DFT results

With hybrid DFT (HSE06), we obtain for Cu2CdSiSSe3 (Cm) (+1.6% uniaxial strain along [100], other dimensions held) a calculated electronic band gap of 1.62 eV.
Calculations on CdAg$_2$GeS$_2$Te$_2$ (Fmm2) with PET-MAD-S 1.6 (machine-learned potential) yield a formation energy from the elements of -0.30 eV/atom.
With r2SCAN+D3(BJ), we obtain for PGaO$_2$S (P4mm) a formation energy from the elements of -0.90 eV/atom.
Calculations on CoPtNi$_2$ (P4/mmm) with DFT (r2SCAN) yield a crystal density of 12.84 g/cm3, a ⟨d$_{NN}$⟩ of 2.562 Å, an a-axis lattice constant of 3.623 Å, a unit-cell edge length c of 3.660 Å and an avg. NN distance at the Co site (12 neighbors) of 2.571 Å.
With DFT (r2SCAN), we obtain for GaIr$_3$ (I4/mcm) a formation energy from the elements of -0.13 eV/atom.
With hybrid DFT (HSE06), we obtain for HfRb$_2$Cl$_6$ (R$\bar{3}$) a calculated electronic band gap of 5.55 eV.
Calculations on CrN (P-6m2) (on the lattice of MoN) with PBEsol+DMFT yield a maximum dynamically screened moment of a d shell in the paramagnetic state of 0.987 μ_B, a largest equal-time local magnetic moment of any d shell of 2.262 μ_B and a m*/m$_{band}$ of 1.965.
With optB88-vdW, we obtain for RuZrN (P4/nmm) a V/N of 13.1 Å3/atom.
Calculations on B$_4$AlSb$_3$As$_2$ (Imm2) with DFT-PBEsol (remark: without LO-TO splitting) yield an ω$_{max}$(Γ) of 629 cm-1.
Calculations on ReMo$_2$SSe$_5$ (Cm) (-2.4% biaxial strain in the (001) plane, other dimensions held) with HSE06+D3(BJ) yield a near-Fermi-level density of states (DOS, window half-width ≈ 0.2 eV) of 0.260 states/eV per atom, a strain energy E$_s$ of 15.78 meV per atom and an average of the two in-plane principal stresses (tension taken as positive) of -6.321 GPa.
With DFT (r2SCAN), we obtain for PbZr$_2$HfO$_8$ (I$\bar{4}$2m) (at 7.5 GPa) an a-axis lattice constant of 5.087 Å, a unit-cell edge length c of 10.43 Å, a crystal density of 8.568 g/cm3, a ⟨d$_{NN}$⟩ of 2.071 Å, a minimum first-shell coordination distance d$_{min}$ of O of 2.066 Å and a distance from oxygen to the furthest atom in its first coordination sphere of 2.102 Å.
Calculations on MgCd2HgS4 (Pm) (-1.2% uniaxial strain along [001]) with hybrid DFT (HSE06) yield a calculated electronic band gap of 2.14 eV.